Compound & Space group & Case & Theory & Remark & Result \\
\hline
nitinol & P4/nmm & under an applied pressure of 7.5 GPa & r²SCAN & - & D(E) averaged from about 0.2 eV below to about 0.2 eV above EF 1.045 states/eV per atom; mean magnitude of the group velocity on the Fermi surface 2.451 10⁵ m/s \\
copper monotelluride & - & two-dimensional structure & r²SCAN & doubtful & D(E) averaged from about 0.2 eV below to about 0.2 eV above EF 0.304 states/eV per atom \\
Mn3WP2As2 & Pm & (001) in-plane biaxial strain of +3.6%, no out-of-plane cell relaxation & GGA-PBEsol & - & D(E) averaged from about 0.2 eV below to about 0.2 eV above EF 0.502 states/eV per atom; spin polarisation in the vicinity of the Fermi level -21.50 %; maximum local spin moment 2.174 μB; strain energy 37.39 meV/atom; direction-averaged in-plane stress σip (positive for tension) 11.21 GPa \\
Pb2Ga2Te5 & P-3m1 & (11-20)-plane biaxial strain: -2% & rev-vdW-DF2 & - & D(E) averaged from about 0.2 eV below to about 0.2 eV above EF 0.408 states/eV per atom; strain energy 2.435 meV/atom; direction-averaged in-plane stress σip (positive for tension) -0.731 GPa \\